compound  symmetry  system  theory  result
In₄N₃P  Cm  +1.6% biaxial strain in the (001) plane  N12  elastic strain energy 4.634 meV per atom; average in-plane stress (tensile positive) 2.773 GPa
Hg₈S₃O₂SeTe₂  Pmm2  -  SevenNet-l3i5 (machine-learned potential)  volume per atom 27.0 Å³/atom